Q: What does rev-vdW-DF2//r2SCAN+rVV10 give for the ligand transfer F* + SiCl4 → Cl* + SiFCl3, which hands Cl to a top Ga atom (originally bonded to 5 F; already with 1 Cl in place of as many F) on five-coordinate site of GaF3(01-12) (lateral cell area of 2.01 nm²) (remark: r2SCAN+rVV10 missed its lab check on barriers; a higher saddle may lie on the way; other bonds change too; the ligand ends on another atom; the saddle covers only a later part of the step)?
A: The Ea,overall (largest rise from any state to a later one, incl. desorption) is 0.05 eV.

Q: What does r2SCAN+rVV10 give for the reaction N-Ta(NtBu)(NEt2)2* + NH2 → N-Ta(NtBu)(NEt2)(NEtCHMe)* + NH3 (hydrogen abstraction by a radical; following N-H* + Ta(NtBu)(NEt2)3 → N-Ta(NtBu)(NEt2)2* + HNEt2; the grafted Ta is bonded to one N of the surface) on θ-TaN(0001) capped by a complete NH layer in place of the next N plane (0.89 nm² slab cell) (remark: not checked against measurements; its electronic state is in doubt; the path ends above the lowest product, and the step's own rise may be far lower)?
A: The Ea,overall incl. desorption (largest energy increase from any state to a later one) is 0.20 eV.

Task: estimate the ωB97M-V//r2SCAN+rVV10 result for the reaction N-H* + N-SiH2Cl* → (N)2SiH2* + HCl (later ligand exchange; following N-H* + SiH2Cl2 → N-SiH2Cl* + HCl; the grafted Si is bonded to one NH of the surface) on β-Si3N4(0001) with 6.0 NH2 and 6.0 NH per nm² (1.50 nm² cell) (remark: r2SCAN+rVV10 missed its lab check on barriers; may be largely strain; other bonds change too; the path ends above the lowest product, and the step's own rise may be far lower).
Answer: Ea,overall incl. desorption (largest energy increase from any state to a later one) 1.86 eV

Task: estimate the r2SCAN+rVV10 result for the etch step (*O)2SiF2 + HF(g) + H2O(g) → (*O)SiF3 + *OH + H2O(g) (HF breaking the Si-O back bond, with H2O as the proton's relay; once the site has reacted with 2 HF) on bare α-quartz SiO2(0001) closed by siloxane bridges (periodic slab with a lateral area of 1.44 nm²) (remark: this method missed its lab check on barriers; a better way to the gas may need less).
Answer: effective activation energy Ea,eff (largest rise from any state to any subsequent state, desorption included) 0.65 eV